Computed values

## (001)-oriented Hf$_{2}$Y$_{2}$N$_{3}$ surface [C2/m, #12], slab thickness = 5.5 Å
LDA results
density of electronic states g(E) within roughly 0.2 eV on either side of the Fermi level: 0.887 states/eV per atom

## Zn$_{2}$Ag$_{5}$Mg [I4/mcm, #140]
BLYP results
density of electronic states g(E) within roughly 0.4 eV on either side of the Fermi level: 0.268 states/eV per atom

## (11$\bar{2}$0)-oriented VInMgCl$_{6}$ surface [P312, #149], slab thickness = 6.3 Å
PBEsol results
calculated band gap: 0.5 eV

## (11$\bar{2}$0)-oriented Ga$_{3}$B$_{2}$P$_{3}$Sb$_{2}$ surface [R3m, #160], slab thickness = 7.5 Å
vdW-DF2 results
ionization energy: 5.2 eV

## V$_{2}$K$_{2}$H$_{3}$FCl$_{4}$ [Fmmm, #69]
r²SCAN results
largest local magnetic moment (spin contribution): 1.803 Bohr magnetons

## RuMnNbTi, film with its surfaces parallel to the (110) planes, about 9 Å thick, with cobalt in place of the outermost manganese
r²SCAN results
calculated band gap: 0.0 eV

## BiInO3 [R3c], (11-20) surface, 11.7 Å film
PBEsol results
electron affinity: 3.8 eV

## Pd$_{5}$RuNb$_{2}$ [Pbam, #55], neutral nitrogen interstitial defect, pure-element reservoirs, 32-atom supercell
r²SCAN results
formation enthalpy: 0.7 eV

## In$_{8}$Mg [I4/mmm, #139], copper replacing magnesium, 1 of 4 replaced
HSE06 results
remark: doubtful: it includes the strain energy of another functional's geometry
energy of substitution: 0.8 eV

## MoTiSe$_{4}$ [Cm, #8], 2D sheet, 3 layers thick
r2SCAN+D3(BJ) results
work function Φ: 5.8 eV

## Sn$_{2}$GaAu$_{7}$Sb$_{2}$ [I4/mmm, #139], neutral antisite gallium on the antimony sublattice, pure-element reservoirs, 24-atom supercell
r²SCAN results
formation enthalpy: -0.1 eV

## In$_{7}$Pd$_{3}$ [Im$\bar{3}$m, #229]
optPBE-vdW results
density of electronic states g(E) within roughly 0.4 eV on either side of the Fermi level: 0.236 states/eV per atom